Calculated properties

interstitial O at the (10-11) twin boundary in TaN with the WC structure (0.90 nm² per solute atom) was studied in RPBE (remark: not checked against measurements), where its segregation energy from an interstitial site in bulk TaN (negative if bound) (most stable site) equals -2.91 eV.